First-principles data

1. rhombohedral La2CoNiO6 (lanthanum cobalt nickel oxide) [#148], [11-20]–[1-100] shear strain: +1.2%: MACE-MPA-0 (machine-learned potential) wavenumber of the lowest-lying optical phonon at the Brillouin zone centre (negative if imaginary) 36.13 cm^-1
2. rhombohedral Li2PbGeCl6 [#146]: MACE-MPA-0 (machine-learned potential) wavenumber of the lowest-lying optical phonon at the Brillouin zone centre (negative if imaginary) 47.93 cm^-1
3. rhombohedral In3Al2Sb2As3 [#160], uniaxial strain ε = -1% along [1-100]: r²SCAN wavenumber of the lowest-lying optical phonon at the Brillouin zone centre (negative if imaginary) 30.26 cm^-1
4. In3GaAsPSb2 [Cm], -0.5% biaxial strain in the (001) plane: PET-OMAD-S (machine-learned potential) wavenumber of the lowest-lying optical phonon at the Brillouin zone centre (negative if imaginary) 34.70 cm^-1
5. cubic VCo3S4 (vanadium cobalt sulfide) [#215]: BEEF-vdW wavenumber of the lowest-lying optical phonon at the Brillouin zone centre (negative if imaginary) 112.4 cm^-1
6. tetragonal Sc-Ti-Zr-Cu compound ScTiZr6Cu4 [#107], (001) biaxial strain, ε = +1.2%: r²SCAN wavenumber of the lowest-lying optical phonon at the Brillouin zone centre (negative if imaginary) 68.01 cm^-1
7. MgTiZnGa [Pmmm]: r²SCAN wavenumber of the lowest-lying optical phonon at the Brillouin zone centre (negative if imaginary) 129.1 cm^-1
8. trigonal BaSbAsO6 [#149]: HSE wavenumber of the lowest-lying optical phonon at the Brillouin zone centre (negative if imaginary) 92.15 cm^-1
9. orthorhombic SnSTe [#24], uniaxial strain ε = -1% along [100]: HSE wavenumber of the lowest-lying optical phonon at the Brillouin zone centre (negative if imaginary) 16.90 cm^-1
10. tetragonal TaNi2Si2 (tantalum nickel silicide) [#139]: HISS wavenumber of the lowest-lying optical phonon at the Brillouin zone centre (negative if imaginary) 141.3 cm^-1
11. Ti3Ni [Pm-3n]: r²SCAN wavenumber of the lowest-lying optical phonon at the Brillouin zone centre (negative if imaginary) 147.0 cm^-1
12. orthorhombic Re-Co-Sn compound Re2CoSn3 [#65], with the lattice vectors of Mn2CoSn3: SevenNet-0 (machine-learned potential) wavenumber of the lowest-lying optical phonon at the Brillouin zone centre (negative if imaginary) 19.07 cm^-1
13. tetragonal Y-Fe-Cd compound Y3Fe2Cd [#123]: HSE (remark: doubtful) wavenumber of the lowest-lying optical phonon at the Brillouin zone centre (negative if imaginary) 72.62 cm^-1
14. NaMgAsO4 [I-4], at 20 GPa: GGA-PBEsol wavenumber of the lowest-lying optical phonon at the Brillouin zone centre (negative if imaginary) 204.6 cm^-1
15. orthorhombic Mn-Pt-Ni compound MnPtNi4 [#65]: HSE wavenumber of the lowest-lying optical phonon at the Brillouin zone centre (negative if imaginary) 59.13 cm^-1
16. CoNi3 [R-3m], +2.4% biaxial strain in the (0001) plane, other dimensions held: MACE-MPA-0 (machine-learned potential) wavenumber of the lowest-lying optical phonon at the Brillouin zone centre (negative if imaginary) 101.6 cm^-1
17. trigonal InGa7Se6S2 [#156], uniaxial strain ε = +2% along [11-20]: rVV10 wavenumber of the lowest-lying optical phonon at the Brillouin zone centre (negative if imaginary) 11.94 cm^-1
18. B20 ruthenium monosilicide, uniaxial strain ε = -0.5% along [110]: HSE wavenumber of the lowest-lying optical phonon at the Brillouin zone centre (negative if imaginary) 177.9 cm^-1
19. rhombohedral YCrF6 (yttrium chromium fluoride) [#148], (0001) biaxial strain, ε = -1.5%: r²SCAN wavenumber of the lowest-lying optical phonon at the Brillouin zone centre (negative if imaginary) 53.26 cm^-1
20. orthorhombic Cr2InB2 (chromium indium boride) [#65], uniaxial strain ε = +3% along [010]: r²SCAN wavenumber of the lowest-lying optical phonon at the Brillouin zone centre (negative if imaginary) 103.0 cm^-1
21. tetragonal Sr-Sc-Ga compound SrScGa [#129]: GGA-PBEsol wavenumber of the lowest-lying optical phonon at the Brillouin zone centre (negative if imaginary) 79.22 cm^-1
22. trigonal Rh-Cu-Al compound RhCu2Al3 [#164]: GGA-PBEsol wavenumber of the lowest-lying optical phonon at the Brillouin zone centre (negative if imaginary) 108.3 cm^-1, phonon-limited basal-plane resistivity at 300 K 7.450 micro-ohm cm, phonon-limited resistivity along the c axis at 300 K 11.19 micro-ohm cm, electron-phonon coupling parameter 0.249, mean free path of electrons at 300 K 16.42 nm
23. tetragonal NbWRu6Si4 (niobium tungsten ruthenium silicide) [#139], uniaxial strain ε = -1% along [001]: GGA-PBEsol wavenumber of the lowest-lying optical phonon at the Brillouin zone centre (negative if imaginary) 68.53 cm^-1
24. trigonal GeSiC [#164]: GGA-PBEsol wavenumber of the lowest-lying optical phonon at the Brillouin zone centre (negative if imaginary) 89.83 cm^-1